tetragonal Ni4Pd5Au3 [P4/mmm]; r²SCAN (remark: the magnetic order is undecided); magnetic moment per atom: 0.33 μB per atom
triclinic MnFeF6 [P-1]; r2SCAN+U; magnetic moment per atom: 0.12 μB per atom
hexagonal Y8Ge [P-62m]; r²SCAN; magnetic moment per atom: 0.00 μB per atom
monoclinic Ga3CrTe6 [P21/m]; r2SCAN+rVV10 (remark: the magnetic order is undecided); magnetic moment per atom: 0.30 μB per atom
tetragonal Ti2SnO6 [P42/mnm]; r2SCAN+rVV10; magnetic moment per atom: 0.00 μB per atom
MgThN2 [R-3m]; r²SCAN; magnetic moment per atom: 0.00 μB per atom
MnFeO3 [C2/c]; r2SCAN+U; magnetic moment per atom: 0.00 μB per atom
hexagonal Ti2Zn3Sn [P63/mmc]; r²SCAN; magnetic moment per atom: 0.00 μB per atom
triclinic PbAu2O5 [P1]; r2SCAN+rVV10 (remark: the magnetic order is undecided); magnetic moment per atom: 0.03 μB per atom
trigonal ZnHfRuO6 [P321]; r²SCAN (remark: the magnetic order is undecided); magnetic moment per atom: 0.22 μB per atom
ScHgIn [P63/mmc]; r²SCAN (remark: the magnetic order is undecided); magnetic moment per atom: 0.00 μB per atom
anti-La2O3-type Mg3N2; r²SCAN; magnetic moment per atom: 0.00 μB per atom
monoclinic Zr3O5(O2) [P21/c]; r2SCAN+rVV10; magnetic moment per atom: 0.00 μB per atom
rhombohedral MoFe4Ir7 [R3m]; r²SCAN; magnetic moment per atom: 0.00 μB per atom
Co2Ni4B [P4/mbm]; r²SCAN (remark: the magnetic order is undecided); magnetic moment per atom: 0.00 μB per atom
cubic Sr3Nb4O12 [Im-3]; r²SCAN; magnetic moment per atom: 0.00 μB per atom
monoclinic BaMgSn2Se6 [C2/c]; r2SCAN+rVV10; magnetic moment per atom: 0.00 μB per atom
trigonal Pd2AuGaO5 [P-3m1]; r²SCAN (remark: the magnetic order is undecided); magnetic moment per atom: 0.00 μB per atom
trigonal CuHfSnO5 [P3m1]; r2SCAN+rVV10; magnetic moment per atom: 0.00 μB per atom
hexagonal KBiSe2 [P63/mmc]; r2SCAN+rVV10; magnetic moment per atom: 0.00 μB per atom
monoclinic Bi2CoSnO6 [Pc]; r2SCAN+U+rVV10; magnetic moment per atom: 0.00 μB per atom
AlSnTe [R-3m]; r²SCAN; magnetic moment per atom: 0.00 μB per atom
tetragonal TlAgMoS4 [I-4]; r2SCAN+rVV10; magnetic moment per atom: 0.00 μB per atom
monoclinic Ni3PtO5 [Pm]; r2SCAN+U; magnetic moment per atom: 0.00 μB per atom
PdGa2O3 [P-1]; r²SCAN (remark: the magnetic order is undecided); magnetic moment per atom: 0.06 μB per atom
rhombohedral CrMoO3 [R3c]; r2SCAN+U; magnetic moment per atom: 0.00 μB per atom
CaMnFeHfO6 [P21]; r²SCAN; magnetic moment per atom: 0.00 μB per atom
Ta2Mo2SiB6 [Cmmm]; r²SCAN; magnetic moment per atom: 0.00 μB per atom
Ag2InSbO6 [P-1]; r2SCAN+rVV10 (remark: the magnetic order is undecided); magnetic moment per atom: 0.01 μB per atom
Zr2IrSn [P-1]; r²SCAN; magnetic moment per atom: 0.00 μB per atom
orthorhombic TiTaN3 [Amm2]; r²SCAN; magnetic moment per atom: 0.00 μB per atom
rhombohedral AlF [R-3]; r²SCAN; magnetic moment per atom: 0.00 μB per atom